crystal, symmetry, functional, DOS at the Fermi level [per eV per atom]
PdPt6Cu5, "P2/m, No. 10", r2SCAN meta-GGA, 0.86